First-principles data

With r2SCAN+rVV10, we obtain for Tl2PbMgTe4 (I-42m, tetragonal) a net magnetization of 0.00 μB/atom.

Calculations on KReN2 (R-3m, rhombohedral) with HSE yield a calculated minimum direct energy gap of 2.44 eV.

With r2SCAN+U+rVV10, we obtain for BaMnO2 (Pna21, orthorhombic) a mean atomic volume of 17.8 A^3/atom.

With HSE, we obtain for double perovskite Ba2LuBiO6 a calculated band gap of 3.50 eV.

Calculations on LaMn4As12 (Im-3, cubic) (no spin) with r²SCAN yield a mean atomic volume of 17.4 A^3/atom.

Calculations on Lu2YZrN4 (P4/mmm, tetragonal) with r²SCAN yield a bulk modulus of 199 GPa.

Calculations on AlU3O6(OH)6 (R-3, rhombohedral) with r2SCAN+U yield a theoretical density of 5.97 g/cm3 and an energy relative to competing phases of 40 meV/atom.

Calculations on LiCd13Ti6Cl38 (P1) with r2SCAN+U+rVV10 yield a ΔHf of -1.50 eV atom⁻¹.

With r²SCAN, we obtain for VRe5B2 (Amm2, orthorhombic) a bulk modulus of 369 GPa.

Calculations on HgMoF3 (Pm-3m, cubic) with r2SCAN+U yield a maximum on-site magnetic moment of 1.84 Bohr magnetons, a μ0M of 0.00 T and an energy of the lowest non-ferromagnetic order relative to the ferromagnetic state of -64 meV per magnetic atom.

With r²SCAN, we obtain for KLiMgTe2 (P3m1, trigonal) a mean atomic volume of 31.6 A^3/atom.

With r²SCAN, we obtain for KCr2SbO6 (P6322, hexagonal) a maximum on-site magnetic moment of 2.18 Bohr magnetons, a μ0M of 0.00 T and an energy of the lowest non-ferromagnetic order relative to the ferromagnetic state of -415 meV per magnetic atom.

Calculations on LuRuB4 (P-62m, hexagonal) with GGA-PBE yield a mean atomic volume of 10.2 A^3/atom.

Calculations on CaPb2UO6 (P21/c) with r2SCAN+rVV10 yield a bulk modulus of 96 GPa.

With HSE06+D3, we obtain for Pt2ZrS6 (P-31m) a ΔHf of -0.76 eV atom⁻¹.

Calculations on LiBaNbS4 (I-4, tetragonal) with GGA-PBE yield a mean atomic volume of 27.6 A^3/atom.